DFT results

- LaYSc2Pt4 (P4/mmm): vdW-DF2 (remark: doubtful: it includes the strain energy of another functional's geometry) YScPt2–LaScPt2 mixing energy (P4/mmm endmembers as reference) 15.55 meV per atom